DFT results

reduced-density amorphous InGaZnO4 (ρ = 4.75 g cm⁻³), O atom (neighbours Zn at 2.01 Å (which has 3 O), Ga at 2.03 Å (3 O), In at 2.16 Å (5 O), In at 2.40 Å (6 O); 2.63 Å from the defect) at an O vacancy holding one H (charge -1; as H on metal; the missing O was bonded to 2 Ga and 1 Zn; nearest metals Zn at 1.7 Å, Ga at 1.7 Å, Ga at 2.9 Å, Ga at 3.5 Å and In at 3.8 Å) by r2SCAN meta-GGA (remark: not checked against measurements; a learned potential made the glass; metals trap two of the electrons, and in HSE06 such forms are almost never as stable as charge +1; without the cell's charged background, about 0.2 eV higher per unit of positive charge; with the core hole its sign may differ) → initial-state O 1s binding-energy shift (relative to its element's mean in the defect-free film) 0.11 eV, initial-state O 1s binding-energy shift (relative to the same atom without the defect) 0.31 eV